{"formula": "reaction Ru(CH2CHCHCH2)(PhEt)* → Ru(PhEt)* + CH2CHCHCH2* on Ru(0001) precovered with 0.6 PhEt per nm²", "case": "1.59 nm² cell, PhEt: ethylbenzene", "xc": "optB88-vdW//rev-vdW-DF2", "remark": "the same calculation in rev-vdW-DF2 missed its lab check on clean surfaces' barriers; DFT didn't follow the whole path", "activation energy from the adsorbed reactant [eV]": 0.45, "TS energy vs. gas-phase reactant [eV]": -2.29, "ΔE_a,app (covered − clean), with gas-phase reference states [eV]": 0.37}
{"formula": "surface reaction MoO2Br2_ads → MoOBr2_ads + O_ads on Mo(110) with 6.2 × 10¹⁴ cm⁻² of preadsorbed O", "case": "1.12 nm² cell", "xc": "optB88-vdW//rev-vdW-DF2", "remark": "the same calculation in rev-vdW-DF2 missed its lab check on clean surfaces' barriers; the layer rearranges into a higher form than its reference, and a lower one may exist; it may split as it lands", "activation energy from the adsorbed reactant [eV]": 0.51}
{"formula": "surface reaction RhO(Me-amd)(ads) → RhO(ads) + Me-amd(ads) on Rh(111)", "case": "Me-amd: N,N'-dimethylacetamidinate", "xc": "rev-vdW-DF2", "remark": "this method missed its lab check", "activation energy from the adsorbed reactant [eV]": 0.67}